Calculations on the (001) surface of Nb5Se4 (I4/m) (3.4 Å film) with MS0 yield a density of states within about 0.2 eV of the Fermi level of 0.553 states/eV per atom.
With LDA, we obtain for a (110) slab of magnesium metagermanate (MgGeO$_3$) (thickness ~8 Å, Se replacing the outermost O atoms) a density of states within about 0.2 eV of the Fermi level of 0.100 states/eV per atom.
Calculations on the Ti$_2$VMo$_2$ (0001) surface (R-3m, no. 166) (4.5 Å thin film) with HSE06 yield a density of states within about 0.2 eV of the Fermi level of 0.712 states/eV per atom.
Calculations on a sheet of HfTe2 (R-3m) (2 layers) with MS2 yield a density of states within about 0.2 eV of the Fermi level of 0.242 states/eV per atom.
Calculations on the TaWMo$_2$P$_4$ (11-20) surface (P3m1, no. 156) (4.8 Å thin film) with HSE06 yield a density of states within about 0.2 eV of the Fermi level of 0.275 states/eV per atom.
With HSE03, we obtain for the Pt$_3$Ni (11-20) surface (R-3m, no. 166) (8.2 Å thin film) a density of states within about 0.2 eV of the Fermi level of 0.482 states/eV per atom, a spin polarisation near the Fermi level of -34.26 % and a largest spin moment on one atom of 1.432 μB.
Calculations on the Ti$_4$IrRh (101) surface (P4/mmm, no. 123) (11.6 Å thin film) with r2SCAN yield a density of states within about 0.2 eV of the Fermi level of 0.752 states/eV per atom.
Calculations on the YbGa (110) surface (Pm-3m, no. 221) (12.4 Å thin film) with r2SCAN+D3(BJ) yield a density of states within about 0.2 eV of the Fermi level of 0.388 states/eV per atom.
Calculations on the LaPtGa$_2$Al (100) surface (Imm2, no. 44) (8.5 Å thin film) with r2SCAN (remark: doubtful) yield a density of states within about 0.2 eV of the Fermi level of 0.577 states/eV per atom.
Calculations on the MgNi$_2$Si$_2$ (100) surface (I4/mmm, no. 139) (11.4 Å thin film) with LDA yield a density of states within about 0.2 eV of the Fermi level of 0.463 states/eV per atom.
With HSE06, we obtain for the ordered Hf$_{0.5}$Zr$_{1.5}$Au (110) surface (P4mm, no. 99) (4.6 Å thin film) a density of states within about 0.2 eV of the Fermi level of 0.936 states/eV per atom.
With r2SCAN-L, we obtain for the (001) surface of LaIrIn2 (Cmcm) (4.1 Å film) a density of states within about 0.2 eV of the Fermi level of 1.373 states/eV per atom.